DFT (LDA) gives ruthenium dioxide [P42/mnm, #136] (under biaxial strain of +3% in the (001) plane, other dimensions fixed) an average DOS within approximately ±0.2 eV of the Fermi level of 0.661 states/eV per atom, a strain energy Es of 31.60 meV atom⁻¹ and a mean in-plane normal stress in the tension-positive convention of 16.26 GPa.
PW91 predicts that Al3N2P [P3m1] has an average DOS within approximately ±0.2 eV of the Fermi level of 0.117 states/eV per atom.
DFT-r2SCAN predicts that Mo2CSi [Pmm2] has an average DOS within approximately ±0.2 eV of the Fermi level of 0.470 states/eV per atom, a ⟨vF⟩ of 4.038 10⁵ m/s, a direction-averaged Drude plasma frequency of 4.377 eV and a product of resistivity and electron mean free path, averaged over directions of 12.46 10⁻¹⁶ Ω m².
DFT-PBE predicts that TiTaNb2 [Fm-3m] has an average DOS within approximately ±0.2 eV of the Fermi level of 1.868 states/eV per atom and a ⟨vF⟩ of 4.048 10⁵ m/s.